Compound  Symmetry  Theory  Remark  E$_{form}$ [eV atom⁻¹]
F$_6$HgMgNa$_2$  No. 146  optB86b-vdW  doubtful: it includes the strain energy of another functional's geometry  -2.7
Cu$_2$GeS$_2$Se$_2$Zn  No. 5  HSE06 hybrid DFT  -  -0.5
Ba$_4$SiSnTe$_8$  No. 6  DFT (PBEsol)  -  -1.1
Al$_6$NiRu$_5$  No. 123  LAK  doubtful: it includes the strain energy of another functional's geometry  -0.7
Se$_2$Te  No. 92  AM05  doubtful: it includes the strain energy of another functional's geometry  0.1
FLiO$_3$Se  No. 12  r2SCAN+D3(BJ)  -  -1.4
AlSr  No. 63  PET-MAD-S 1.6 (machine-learned potential)  -  -0.2
GaPtTi  No. 194  MACE-MPA-0 (machine-learned potential)  -  -0.8
Hg5SSeTe3  No. 8  r2SCAN meta-GGA  -  -0.2
Ga-Al-Bi compound GaAlBi2  No. 122  vdW-DF3-opt1  -  0.1
silver aluminium oxide (AgAlO$_2$)  No. 194  WC  doubtful: it includes the strain energy of another functional's geometry  -2.1
TaAl2W3  P4/mmm  PET-OMat-S (machine-learned potential)  -  0.1
Co$_9$Cu$_2$Pd  No. 71  MACE-MPA-0 (machine-learned potential)  -  0.1
kesterite-type CZGeSe  -  r2SCAN meta-GGA  -  -0.4
AgCuSiTe$_4$Zn  No. 82  DFT-LDA  -  -0.1
CrIr$_2$  No. 12  vdW-DF-cx  doubtful: it includes the strain energy of another functional's geometry  -0.1
K$_4$SSe  No. 12  r2SCAN-L  doubtful: it includes the strain energy of another functional's geometry  -1.1
MoRuTi$_2$  No. 225  LAK  -  -0.4
GaHf$_2$N  No. 194  PET-OMat-S (machine-learned potential)  -  -1.1
chalcopyrite GaAlAs2  I-42d  vdW-DF3-opt1  -  -0.4
Al$_3$Cu$_2$Sn  No. 42  PET-OMat-S (machine-learned potential)  -  0.0
PdSe$_3$Te$_3$Ti$_2$  No. 146  r2SCAN meta-GGA  doubtful: it includes the strain energy of another functional's geometry  -0.8
CuLa$_2$Pd  No. 38  MACE-MPA-0 (machine-learned potential)  -  -0.5
CuHfRh$_2$  No. 123  DFT (PBEsol)  -  -0.6
AlGaNP  No. 160  HSE06 hybrid DFT  -  -0.5
Cr3Si-type HgTi$_3$  -  rMS-RPBEl  -  -0.2
Br$_5$ClCsSbZn  No. 1  DFT-LDA  doubtful: it includes the strain energy of another functional's geometry  -1.2
AuPd$_2$Pt  No. 123  HSE06 hybrid DFT  -  0.0
AlC$_2$O$_6$Rb  No. 148  DFT-LDA  -  -2.2
NaMgAs  R-3m  HSE06 hybrid DFT  doubtful: it includes the strain energy of another functional's geometry  -0.7
Al$_2$MoTi  No. 123  MS2  -  -0.3
CaGeHZn  No. 129  DFT (PBEsol)  -  -0.4